Computed values

Formula & Space group & Method & Result \\
\hline
Sr$_3$Cu$_4$Al$_2$ & C2/m, monoclinic & r²SCAN & daylight through a 10 nm film 41 %; width of hyperbolic range 0.00 eV; mean interband ε2 from 800 to 2500 nm 37 \\
Fe2ICl6 & C2/c & r²SCAN+U+rVV10 & mean Bader charge (Fe) 1.59 e; mean Bader charge (I) 0.05 e; mean Bader charge (Cl) -0.54 e \\
Rb2Mg3Br8 & C2/m & r²SCAN+rVV10 & volume 32 Å³/atom \\
K2SO4 & Pnma & HSE06 & theoretical band gap 7.4 eV \\
Ba2PdSn3 & Fmmm & r²SCAN & electrons per atom (filled shells, Sn 5p) 3.2; band centre from the Fermi level (filled shells, Sn 5p) -1.99 eV \\
SrWON$_2$ & P1, triclinic & r²SCAN & elastic constant (C44) 75.4 GPa; elastic constant (C55) 71.8 GPa; elastic constant (C66) 104 GPa; elastic constant (C14) -9.6 GPa; elastic constant (C15) -6.4 GPa; elastic constant (C16) 0.2 GPa \\
NbIrIn & P-62m & r²SCAN & plasma frequency 3.23 eV; rms Fermi velocity 4.15 ×10⁵ m/s; resistivity times mean free path 21.0 ×10⁻¹⁶ Ω m²; lowest plasma frequency 2.33 eV; highest plasma frequency 4.52 eV; resistivity times mean free path along best axis 10.4 ×10⁻¹⁶ Ω m² \\
MgHf4GaC2 & P-6m2 & r²SCAN & energy of formation -0.7 eV/atom \\